Calculations on trigonal Li₂SrO₂ in P3̄m1, no. 164 with HSE06 hybrid DFT yield a computed least direct gap of 6.00 eV.